Relaxed structures from a DFT study of interstitial F at the Si core of the 90° Shockley partial in SiC (F-43m)

They can include metastable forms and reference structures, such as a clean host or a free molecule. Learned potentials proposed many of the starting structures, and made any amorphous part.

The defect in the dipole's cell (C288FSi288, charge -1), relaxed in r2SCAN:
577
Lattice="15.0888 -15.1411 0.0158 16.9147 15.1411 -0.0209 0 0 12.3218" pbc="T T T"
Si 17.442 -12.275 0.016
C 12.048 -10.414 0.01
C 17.387 -10.394 0.008
Si 13.828 -9.773 0.009
C 8.441 -7.879 0.016
C 13.818 -7.882 0.007
Si 15.602 -7.249 0.007
C 15.642 -5.364 0.006
C 20.924 -5.384 0.007
Si 22.694 -4.787 0.023
Si 6.6 -4.695 0.007
Si 12.095 -4.715 0.005
Si 17.427 -4.73 0.005
C 22.749 -2.903 0.024
C 27.839 -2.919 0.007
C 12.205 -2.826 0.006
C 17.539 -2.844 0.002
Si 2.864 -2.2 0.012
Si 14.045 -2.198 0.006
C 2.587 -0.311 0.043
C 14.32 -0.314 0.013
Si 0.784 0.324 0.008
Si 16.115 0.326 -0.004
C 16.294 2.215 0.001
C 27.26 2.158 0.005
C 11.088 2.347 -0.001
Si 18.092 2.844 -0.004
Si 29.033 2.833 -0.007
Si 12.847 2.9 0.004
C 18.162 4.738 0.001
C 23.549 4.686 0.028
C 12.875 4.765 0.007
Si 25.348 5.335 0.004
Si 9.351 5.386 -0.008
Si 14.64 5.377 0.003
Si 19.955 5.357 0.005
C 9.34 7.238 -0.001
C 14.638 7.256 0.006
C 19.97 7.259 0.001
Si 11.105 7.849 0.021
Si 16.403 7.887 0
Si 21.758 7.89 0.006
C 11.078 9.711 0.048
C 16.361 9.775 -0.005
C 21.73 9.797 -0.006
Si 12.823 10.353 0.006
Si 18.124 10.407 -0.009
C 18.022 12.299 -0.017
Si 14.462 12.907 -0.018
Si 10.952 0.499 0.138
Si 23.539 2.758 0.064
Si 24.516 -2.325 0.17
C 25.052 -0.501 0.605
Si 8.827 0.497 1.199
C 26.584 -0.496 1.316
C 13.043 -12.935 1.546
C 14.731 -10.404 1.548
C 20.029 -10.366 1.532
Si 16.496 -9.764 1.549
C 11.127 -7.887 1.548
C 16.486 -7.883 1.546
C 21.775 -7.886 1.54
Si 12.925 -7.251 1.55
Si 18.255 -7.245 1.545
C 12.965 -5.354 1.55
C 18.288 -5.368 1.544
C 7.548 -5.293 1.546
Si 20.061 -4.752 1.547
Si 9.37 -4.667 1.515
Si 14.771 -4.727 1.546
C 20.149 -2.87 1.54
C 14.884 -2.839 1.55
C 9.411 -2.739 1.458
Si 11.347 -2.155 1.527
Si 16.7 -2.202 1.542
C 22.174 -0.382 1.49
C 16.952 -0.317 1.529
Si 18.77 0.313 1.499
Si 30.158 0.313 1.511
C 3.257 2.232 1.53
C 13.661 2.221 1.545
C 18.971 2.203 1.529
C 8.459 2.31 1.475
Si 15.442 2.85 1.542
Si 20.798 2.807 1.533
Si 4.979 2.909 1.52
Si 10.216 2.946 1.532
C 15.504 4.739 1.543
C 20.851 4.714 1.543
C 26.24 4.668 1.538
C 10.224 4.793 1.541
Si 6.697 5.401 1.513
Si 11.998 5.379 1.547
Si 17.283 5.368 1.541
C 17.294 7.262 1.541
C 22.667 7.256 1.548
Si 13.75 7.871 1.548
Si 19.074 7.891 1.54
C 13.711 9.748 1.549
C 19.04 9.791 1.534
Si 15.459 10.393 1.536
Si 20.82 10.431 1.534
C 15.364 12.28 1.523
Si 17.1 12.929 1.522
C 16.871 14.821 1.518
Si 14.801 -12.29 1.55
Si 11.124 -9.801 1.551
Si 23.545 -7.295 1.552
Si 7.543 -7.23 1.557
C 23.539 -5.449 1.56
Si 25.287 -4.84 1.626
C 3.822 -2.808 1.552
Si 21.92 -2.271 1.554
Si 26.958 -2.331 1.554
Si 5.609 -2.143 1.564
C 5.341 -0.251 1.592
C 11.768 -0.297 1.595
Si 3.473 0.348 1.56
Si 13.523 0.329 1.564
Si 26.26 2.731 1.552
Si 22.655 5.332 1.567
C 11.99 7.241 1.558
C 25.258 -2.997 1.715
C 24.382 2.109 1.656
Si 23.916 0.233 1.868
C 9.108 -0.282 2.912
Si 8.604 -2.113 3.03
C 29.264 -0.338 3.007
Si 21.341 0.27 3.019
Si 27.389 0.265 2.961
Si 7.585 2.944 3.025
C 7.582 4.796 3.047
C 15.708 -12.924 3.086
Si 17.456 -12.281 3.09
C 12.044 -10.421 3.088
C 17.39 -10.4 3.086
Si 13.825 -9.777 3.087
Si 19.144 -9.755 3.082
C 8.44 -7.88 3.095
C 13.819 -7.887 3.086
C 19.128 -7.887 3.084
Si 15.601 -7.251 3.085
Si 20.892 -7.274 3.083
Si 10.235 -7.229 3.086
C 15.643 -5.366 3.085
C 20.901 -5.419 3.087
C 10.257 -5.304 3.075
Si 22.665 -4.846 3.094
Si 12.081 -4.705 3.088
Si 17.428 -4.73 3.084
Si 6.652 -4.637 3.093
C 22.673 -3.021 3.09
C 27.842 -2.906 3.101
C 12.167 -2.807 3.097
C 17.538 -2.849 3.081
C 6.641 -2.666 3.089
Si 2.86 -2.198 3.084
Si 14.034 -2.191 3.092
Si 19.324 -2.222 3.078
C 2.615 -0.305 3.077
C 14.314 -0.312 3.111
C 19.554 -0.334 3.056
Si 0.809 0.326 3.065
Si 10.89 0.349 3.1
Si 16.12 0.322 3.085
C 11.025 2.238 3.065
C 16.298 2.213 3.079
C 21.663 2.159 3.096
C 27.235 2.163 3.064
C 5.826 2.349 3.068
Si 18.097 2.842 3.074
Si 29.02 2.822 3.059
Si 12.806 2.853 3.079
C 12.853 4.735 3.085
C 18.166 4.738 3.078
C 23.547 4.685 3.128
Si 25.348 5.331 3.085
Si 9.347 5.397 3.078
Si 14.628 5.362 3.083
Si 19.961 5.359 3.082
C 9.338 7.249 3.084
C 14.631 7.245 3.085
C 19.978 7.268 3.079
Si 11.108 7.844 3.104
Si 16.399 7.881 3.08
Si 21.771 7.905 3.084
C 11.087 9.696 3.13
C 16.358 9.771 3.076
C 21.761 9.832 3.074
Si 12.822 10.355 3.094
Si 18.121 10.406 3.072
C 18.02 12.298 3.062
Si 14.455 12.915 3.054
Si 6.018 0.499 3.21
Si 23.529 2.76 3.185
Si 24.352 -2.349 3.268
C 23.846 -0.516 3.73
Si 8.112 0.503 4.272
C 22.307 -0.502 4.405
C 26.728 -0.383 4.547
C 13.027 -12.938 4.619
Si 14.794 -12.295 4.623
C 14.727 -10.408 4.627
C 20.027 -10.364 4.631
Si 11.142 -9.778 4.63
Si 16.494 -9.767 4.624
C 11.136 -7.874 4.624
C 16.483 -7.886 4.626
C 21.776 -7.886 4.625
Si 23.545 -7.286 4.64
Si 7.543 -7.23 4.637
Si 12.93 -7.246 4.624
Si 18.252 -7.249 4.624
C 12.97 -5.353 4.622
C 18.283 -5.375 4.625
C 23.541 -5.433 4.646
C 7.547 -5.297 4.633
Si 20.056 -4.765 4.625
Si 9.365 -4.665 4.625
Si 14.774 -4.727 4.626
C 20.134 -2.893 4.622
C 3.8 -2.829 4.619
C 14.891 -2.844 4.623
C 9.402 -2.734 4.628
Si 21.902 -2.328 4.612
Si 26.953 -2.274 4.631
Si 16.702 -2.202 4.619
Si 5.57 -2.146 4.622
C 16.955 -0.318 4.618
Si 3.405 0.338 4.632
Si 13.464 0.339 4.644
Si 18.751 0.317 4.602
Si 30.134 0.31 4.563
C 3.248 2.231 4.619
C 13.651 2.222 4.622
C 18.959 2.208 4.616
C 8.444 2.313 4.559
Si 15.439 2.846 4.618
Si 20.779 2.822 4.621
Si 26.33 2.809 4.636
Si 4.975 2.912 4.617
Si 10.206 2.897 4.604
C 15.501 4.736 4.622
C 20.844 4.724 4.627
C 26.275 4.713 4.621
C 10.219 4.762 4.612
Si 22.647 5.342 4.647
Si 6.699 5.396 4.599
Si 11.991 5.367 4.628
Si 17.282 5.365 4.619
C 11.987 7.233 4.639
C 17.291 7.258 4.62
C 22.664 7.263 4.629
Si 13.749 7.863 4.627
Si 19.071 7.886 4.619
C 13.712 9.739 4.627
C 19.035 9.782 4.612
Si 15.457 10.393 4.615
Si 20.813 10.42 4.612
C 15.36 12.284 4.6
Si 17.098 12.93 4.597
C 16.866 14.823 4.57
Si 25.296 -4.829 4.684
C 25.273 -2.978 4.74
Si 11.306 -2.155 4.655
C 5.154 -0.279 4.669
C 11.598 -0.272 4.693
C 24.553 2.142 4.741
Si 24.982 0.259 4.954
C 7.817 -0.28 6.008
Si 21.513 0.261 6.05
Si 8.322 -2.139 6.104
C 19.642 -0.337 6.102
C 29.351 -0.34 6.123
Si 0.772 0.323 6.146
Si 16.117 0.325 6.148
Si 27.557 0.264 6.08
C 21.693 2.16 6.138
C 5.87 2.26 6.147
Si 7.597 2.921 6.112
C 7.581 4.777 6.136
C 18.017 12.295 6.142
Si 14.461 12.906 6.141
C 15.693 -12.925 6.164
Si 17.438 -12.275 6.161
C 12.048 -10.414 6.17
C 17.386 -10.393 6.165
Si 13.827 -9.773 6.169
Si 19.138 -9.736 6.159
C 8.441 -7.879 6.177
C 13.818 -7.882 6.167
C 19.132 -7.869 6.164
Si 20.902 -7.257 6.165
Si 10.238 -7.24 6.164
Si 15.602 -7.249 6.167
C 15.642 -5.364 6.167
C 20.924 -5.386 6.17
C 10.271 -5.328 6.152
Si 22.694 -4.788 6.184
Si 6.598 -4.696 6.171
Si 12.094 -4.714 6.163
Si 17.427 -4.729 6.165
C 22.749 -2.903 6.186
C 27.839 -2.92 6.167
C 6.516 -2.797 6.165
C 12.206 -2.827 6.159
C 17.539 -2.844 6.162
Si 2.856 -2.203 6.162
Si 14.046 -2.198 6.161
Si 19.334 -2.218 6.153
C 2.562 -0.315 6.154
C 14.326 -0.314 6.155
Si 6.029 0.368 6.168
C 16.295 2.215 6.158
C 27.26 2.158 6.165
C 11.086 2.34 6.156
Si 18.092 2.844 6.155
Si 23.539 2.759 6.225
Si 29.032 2.833 6.152
Si 12.843 2.896 6.162
C 18.162 4.738 6.161
C 23.549 4.686 6.189
C 12.873 4.762 6.168
Si 25.348 5.335 6.165
Si 9.349 5.381 6.152
Si 14.638 5.375 6.164
Si 19.955 5.356 6.165
C 9.339 7.235 6.16
C 14.637 7.254 6.167
C 19.969 7.257 6.162
Si 11.104 7.847 6.181
Si 16.401 7.885 6.16
Si 21.757 7.889 6.167
C 11.078 9.71 6.209
C 16.358 9.773 6.156
C 21.728 9.793 6.156
Si 12.823 10.352 6.166
Si 18.121 10.404 6.152
Si 24.516 -2.325 6.332
Si 10.952 0.489 6.295
C 25.053 -0.501 6.766
Si 8.879 0.485 7.346
C 26.586 -0.496 7.477
C 9.421 -2.734 7.609
C 8.466 2.291 7.639
C 13.041 -12.935 7.705
Si 14.799 -12.29 7.707
C 14.73 -10.405 7.708
C 20.021 -10.363 7.691
Si 11.125 -9.801 7.711
Si 16.495 -9.764 7.707
C 11.127 -7.886 7.708
C 16.485 -7.883 7.707
C 21.774 -7.894 7.704
Si 23.543 -7.299 7.713
Si 7.543 -7.229 7.718
Si 12.925 -7.25 7.71
Si 18.254 -7.245 7.705
C 23.538 -5.452 7.721
C 12.965 -5.352 7.709
C 18.288 -5.368 7.705
C 7.549 -5.292 7.706
Si 20.061 -4.751 7.708
Si 9.371 -4.664 7.672
Si 14.771 -4.726 7.706
C 20.148 -2.87 7.701
C 3.805 -2.819 7.713
C 14.884 -2.836 7.709
Si 21.919 -2.271 7.715
Si 26.958 -2.332 7.715
Si 5.585 -2.156 7.719
Si 16.7 -2.2 7.702
Si 11.362 -2.149 7.682
C 22.173 -0.382 7.651
C 5.201 -0.266 7.705
C 11.823 -0.298 7.728
C 16.952 -0.316 7.686
Si 3.378 0.342 7.669
Si 13.555 0.332 7.711
Si 18.77 0.314 7.658
Si 30.157 0.313 7.669
C 3.237 2.233 7.684
C 13.672 2.224 7.701
C 18.971 2.204 7.689
Si 26.26 2.73 7.713
Si 20.798 2.807 7.694
Si 4.959 2.922 7.658
Si 10.222 2.939 7.691
Si 15.448 2.852 7.7
C 15.506 4.74 7.703
C 20.852 4.714 7.703
C 26.241 4.668 7.699
C 10.224 4.786 7.703
Si 22.655 5.332 7.728
Si 6.695 5.391 7.673
Si 11.998 5.377 7.707
Si 17.284 5.368 7.702
C 11.988 7.239 7.718
C 17.293 7.261 7.701
C 22.667 7.257 7.709
Si 13.749 7.87 7.708
Si 19.072 7.889 7.701
C 13.71 9.747 7.709
C 19.035 9.787 7.695
Si 15.458 10.392 7.696
Si 20.813 10.424 7.694
C 15.362 12.279 7.683
Si 17.097 12.929 7.681
C 16.871 14.822 7.673
Si 25.287 -4.842 7.786
C 24.382 2.109 7.817
C 25.259 -2.999 7.876
Si 23.916 0.233 8.029
C 9.283 -0.304 9.108
Si 27.391 0.265 9.123
C 15.699 -12.924 9.248
Si 17.442 -12.277 9.249
C 12.044 -10.421 9.249
C 17.386 -10.399 9.247
Si 13.826 -9.777 9.248
Si 19.138 -9.752 9.243
C 13.819 -7.887 9.247
C 19.126 -7.886 9.245
Si 15.601 -7.251 9.246
Si 20.89 -7.275 9.243
Si 10.237 -7.229 9.246
C 15.642 -5.365 9.246
C 20.9 -5.42 9.248
C 10.259 -5.303 9.234
Si 12.083 -4.704 9.248
Si 17.427 -4.729 9.245
C 17.536 -2.847 9.242
C 6.645 -2.656 9.245
Si 2.852 -2.202 9.246
Si 19.323 -2.22 9.239
Si 8.655 -2.121 9.194
C 2.596 -0.3 9.243
C 19.552 -0.333 9.218
C 29.269 -0.337 9.17
Si 0.792 0.327 9.229
Si 11.003 0.349 9.242
Si 16.128 0.324 9.247
Si 21.34 0.271 9.18
C 11.052 2.242 9.225
C 16.302 2.215 9.24
C 27.236 2.163 9.225
C 5.791 2.342 9.226
Si 18.099 2.843 9.235
Si 29.021 2.822 9.22
Si 7.585 2.905 9.172
Si 12.825 2.86 9.238
C 12.86 4.74 9.246
C 18.168 4.739 9.239
C 7.574 4.763 9.214
Si 25.348 5.331 9.246
Si 9.343 5.386 9.235
Si 14.633 5.365 9.244
Si 19.962 5.36 9.243
C 9.333 7.24 9.245
C 14.632 7.247 9.246
C 19.979 7.268 9.24
Si 16.399 7.882 9.241
Si 21.771 7.905 9.244
C 16.357 9.772 9.237
C 21.76 9.834 9.234
Si 18.119 10.404 9.233
C 18.015 12.297 9.223
Si 14.456 12.915 9.216
C 8.441 -7.88 9.256
Si 22.664 -4.847 9.254
Si 6.653 -4.633 9.25
C 22.673 -3.021 9.251
C 27.842 -2.907 9.263
C 12.173 -2.803 9.258
Si 14.039 -2.187 9.253
C 14.327 -0.308 9.273
Si 5.593 0.538 9.273
C 21.663 2.16 9.257
Si 23.529 2.76 9.346
C 23.547 4.685 9.289
Si 11.105 7.841 9.264
C 11.085 9.693 9.29
Si 12.822 10.354 9.255
Si 24.352 -2.349 9.428
F 7.149 0.125 9.492
C 23.846 -0.516 9.891
C 22.307 -0.502 10.565
Si 8.494 0.486 10.597
C 26.729 -0.383 10.708
Si 30.137 0.31 10.731
C 8.46 2.296 10.725
C 16.873 14.825 10.745
C 13.028 -12.938 10.782
Si 14.793 -12.295 10.789
C 14.727 -10.408 10.79
C 20.021 -10.359 10.793
Si 11.143 -9.778 10.791
Si 16.493 -9.767 10.789
C 11.136 -7.874 10.785
C 16.482 -7.886 10.788
C 21.776 -7.889 10.783
Si 23.544 -7.287 10.8
Si 7.543 -7.23 10.797
Si 12.93 -7.245 10.785
Si 18.251 -7.249 10.786
C 12.969 -5.352 10.784
C 18.283 -5.375 10.786
C 23.54 -5.434 10.807
C 7.549 -5.295 10.792
Si 20.055 -4.764 10.785
Si 25.296 -4.83 10.845
Si 9.37 -4.674 10.788
Si 14.774 -4.726 10.788
C 20.134 -2.893 10.782
C 3.799 -2.827 10.781
C 14.891 -2.841 10.787
C 9.418 -2.746 10.798
Si 21.901 -2.328 10.773
Si 26.953 -2.274 10.793
Si 5.567 -2.15 10.777
Si 11.322 -2.154 10.82
Si 16.702 -2.201 10.782
C 5.115 -0.265 10.836
C 16.954 -0.316 10.785
Si 3.352 0.341 10.83
Si 13.488 0.344 10.816
Si 18.75 0.318 10.766
C 3.236 2.235 10.784
C 13.66 2.227 10.786
C 18.959 2.209 10.779
Si 15.446 2.85 10.781
Si 20.779 2.822 10.782
Si 26.33 2.809 10.797
Si 4.959 2.927 10.793
Si 10.236 2.912 10.761
C 15.505 4.739 10.783
C 20.845 4.724 10.788
C 26.275 4.713 10.782
C 10.222 4.767 10.772
Si 22.648 5.343 10.809
Si 6.696 5.394 10.76
Si 11.997 5.371 10.788
Si 17.285 5.366 10.78
C 11.988 7.234 10.8
C 17.293 7.259 10.781
C 22.665 7.263 10.79
Si 13.75 7.865 10.788
Si 19.072 7.886 10.78
C 13.713 9.74 10.789
C 19.035 9.784 10.773
Si 15.458 10.394 10.776
Si 20.812 10.421 10.772
C 15.362 12.285 10.762
Si 17.099 12.931 10.762
C 25.273 -2.979 10.901
C 11.64 -0.267 10.866
C 24.553 2.142 10.902
Si 24.982 0.259 11.114
C 7.834 -0.29 12.142
Si 21.513 0.261 12.211
Si 27.557 0.264 12.242
C 15.697 -12.925 12.332
Si 19.139 -9.736 12.328
C 19.132 -7.869 12.326
Si 20.902 -7.255 12.325
Si 10.239 -7.242 12.327
C 10.273 -5.332 12.317
C 6.523 -2.792 12.322
Si 8.334 -2.162 12.269
Si 19.334 -2.218 12.314
C 19.643 -0.337 12.264
C 29.351 -0.34 12.286
Si 6.045 0.382 12.316
C 21.693 2.16 12.299
C 5.875 2.268 12.3
Si 7.596 2.933 12.281
C 7.583 4.782 12.292
